DFT results

Compound, Symmetry, Case, Method, Remark, Result
monoclinic InAuAs2, #12, "(010)-oriented surface, film 3.7 angstroms in thickness", HSE06 hybrid DFT, -, conduction band minimum below the vacuum level 4.14 eV
tetragonal Rb2PdH4, #136, "(100)-oriented surface, film 8.7 angstroms in thickness", BEEF-vdW, doubtful: it includes the strain energy of another functional's geometry, γ_surf 0.24 J/m^2